Computed values

compound; system; method; remark; lower bound on the orders of magnitude by which uptake is faster on Cu(111) than on HfO2 at 150 °C; upper end of the range of log10(rate on Cu(111) / rate on HfO2) for uptake at 150 °C
clean Cu(111) surface versus an a-HfO2 surface with 6.7 OH groups per nm²; "initial uptake of methoxo(methyl)bis(methylcyclopentadienyl)hafnium after the inhibitor butylphosphonic acid (100 Pa; a layer with a one-molecule gap in each cell wherever it stays), precursor at 10 Pa"; transition-state theory on optB88-vdW//r2SCAN+rVV10 (no better than guessing on published processes); "r2SCAN+rVV10 missed its lab check on sticking probabilities; first steps on ideal surfaces, not a film's selectivity; one patch of a glass that a learned potential made; the limits are for a further step that takes 1 s or no time; this approach missed its lab check on selectivity; uptake on Cu(111) may be too low; uptake on HfO2 is rough"; -25.6; -24.1